r²SCAN+rVV10 predicts that CoNb₂S₆ (space group P-1, No. 2) (300 K) has a κ_L along a of 3.0 W/m-K, a lattice contribution to the b-axis thermal conductivity of 18 W/m-K and a lattice thermal conductivity along the c axis of 7.8 W/m-K.

r²SCAN+rVV10 gives BaP₄Te₂ (space group Pnma, No. 62) (600 K) a median MFP of heat-carrying phonons of 8.3 nm, a κ-weighted median phonon speed of 2.0 km s⁻¹ and a median τ_ph (heat carriers) of 3.4 ps.

r²SCAN gives Sr₂MgSb₂ (space group Cmc2₁, No. 36) a directionally averaged high-frequency permittivity of 8.30, an average static dielectric constant of 14.2, a mean polar phonon frequency of 21 meV and a mean phonon energy of 15 meV.

r²SCAN + SOC gives Ag₂TeSe₂S (space group Cc, No. 9) (remark: The undoped crystal's own electrons and holes change the coefficient by 10 μV/K or more up to 10¹⁸ per cm³ at 600 K and up to 10¹⁹ at 900 K, and the second set's often at heavier doping and lower temperature too. Those values hang on the gap, and on giving electrons and holes the same relaxation time. r2SCAN usually makes a gap too narrow. HSE06 gives these bands a gap of 1.24 eV) an intrinsic conductivity per unit relaxation time (σ/τ) along the best-conducting principal axis at T = 600 K of 0.0080 ×10¹⁸ per Ω m s, an intrinsic conductivity per unit relaxation time (σ/τ) along the best-conducting principal axis at T = 900 K of 0.16 ×10¹⁸ per Ω m s, an undoped σ/τ along the second-best conducting axis at 600 K of 0.0062 ×10¹⁸ per Ω m s, an undoped σ/τ along the second-best conducting axis at 900 K of 0.13 ×10¹⁸ per Ω m s, a lowest principal conductivity over scattering time at 600 K without doping of 0.0029 ×10¹⁸ per Ω m s and a lowest principal conductivity over scattering time at 900 K without doping of 0.065 ×10¹⁸ per Ω m s.